First-principles data

- orthorhombic ZrSi2 (#63), ideal stoichiometry: r2SCAN + transition-state theory with r2SCAN vibrations (remark: this method missed its lab check on diffusion in compounds; a lower path may exist) Arrhenius activation energy of the a-axis net-transport diffusion coefficient (not the tracer one) of Si at 300 °C 2.47 eV, log10 D_Si (cm²/s) at 100 °C, ∥ a, net transport, not tracer -34.1, log10 D_Si (cm²/s) at 300 °C, ∥ a, net transport, not tracer -22.5, log10 D_Si (cm²/s) at 400 °C, ∥ a, net transport, not tracer -19.2, pre-exponential factor of the net-transport (not tracer) diffusion coefficient of Si along a 0.2 cm²/s, activation volume for net-transport (non-tracer) diffusion of Si along the a axis 0.88 atomic volumes
- orthorhombic TiSi2 (#70), stoichiometric composition, axes labelled so that a < b < c: r2SCAN + transition-state theory with r2SCAN vibrations (remark: this method missed its lab check on diffusion in compounds; leaves out a mechanism that could be faster; a lower path may exist) activation energy for net-transport (non-tracer) diffusion of Si along the c axis at 300 °C 2.73 eV, log10 of the mass-transport (non-tracer) diffusion coefficient of Si along the c axis in cm²/s at 100 °C -37.6, log10 of the mass-transport (non-tracer) diffusion coefficient of Si along the c axis in cm²/s at 300 °C -24.7, log10 of the mass-transport (non-tracer) diffusion coefficient of Si along the c axis in cm²/s at 400 °C -21.1, pre-exponential factor of the net-transport (non-tracer) diffusion coefficient of Si along the c axis 0.2 cm²/s, c-axis diffusion activation volume of Si for net transport, not tracer diffusion 0.38 atomic volumes
- hexagonal VSi2 (#180), Si excess of 0.2 at.%: r2SCAN + transition-state theory with r2SCAN vibrations (remark: this method missed its lab check on diffusion in compounds; leaves out a mechanism that could be faster; a lower path may exist) activation energy for net-transport (non-tracer) diffusion of Si along the c axis at 300 °C 4.02 eV, log10 of the mass-transport (non-tracer) diffusion coefficient of Si along the c axis in cm²/s at 100 °C -53.6, log10 of the mass-transport (non-tracer) diffusion coefficient of Si along the c axis in cm²/s at 300 °C -34.6, log10 of the mass-transport (non-tracer) diffusion coefficient of Si along the c axis in cm²/s at 400 °C -29.4, pre-exponential factor of the net-transport (non-tracer) diffusion coefficient of Si along the c axis 5 cm²/s, c-axis diffusion activation volume of Si for net transport, not tracer diffusion 1.38 atomic volumes
- tetragonal Pt2Si (#139), ideal stoichiometry: RPBE + transition-state theory with r2SCAN vibrations (remark: the same calculation in r2SCAN missed its lab check on diffusion in compounds; a lower path may exist) activation energy for net-transport (non-tracer) diffusion of Si in the basal plane at 300 °C 3.01 eV, common logarithm of the basal-plane net-transport diffusivity (not the tracer value) of silicon in cm²/s at 100 °C -42.6, common logarithm of the basal-plane net-transport diffusivity (not the tracer value) of silicon in cm²/s at 300 °C -28.5, common logarithm of the basal-plane net-transport diffusivity (not the tracer value) of silicon in cm²/s at 400 °C -24.5
- orthorhombic CaSi (#63), ideal stoichiometry: PBEsol + transition-state theory with r2SCAN vibrations (remark: the same calculation in r2SCAN missed its lab check on diffusion in compounds; a lower path may exist) Arrhenius activation energy of the a-axis net-transport diffusion coefficient (not the tracer one) of Si at 300 °C 2.77 eV, log10 D_Si (cm²/s) at 100 °C, ∥ a, net transport, not tracer -37.7, log10 D_Si (cm²/s) at 300 °C, ∥ a, net transport, not tracer -24.6, log10 D_Si (cm²/s) at 400 °C, ∥ a, net transport, not tracer -21.0
- LuSi (Cmcm), stoichiometric crystal: PBEsol + transition-state theory with r2SCAN vibrations (remark: the same calculation in r2SCAN missed its lab check on diffusion in compounds; a lower path may exist) diffusion activation energy Q of Si along [010] for net transport, not tracer diffusion, at 300 °C 4.71 eV, log10 D_Si (cm²/s) at 100 °C, ∥ b, net transport, not tracer -62.9, log10 D_Si (cm²/s) at 300 °C, ∥ b, net transport, not tracer -40.7, log10 D_Si (cm²/s) at 400 °C, ∥ b, net transport, not tracer -34.5
- tetragonal Ta2Si (#140), ideal stoichiometry: RPBE + transition-state theory with r2SCAN vibrations (remark: the same calculation in r2SCAN missed its lab check on diffusion in compounds; a lower path may exist) activation energy for net-transport (non-tracer) diffusion of Si in the basal plane at 300 °C 6.09 eV, common logarithm of the basal-plane net-transport diffusivity (not the tracer value) of silicon in cm²/s at 100 °C -81.4, common logarithm of the basal-plane net-transport diffusivity (not the tracer value) of silicon in cm²/s at 300 °C -52.7, common logarithm of the basal-plane net-transport diffusivity (not the tracer value) of silicon in cm²/s at 400 °C -44.7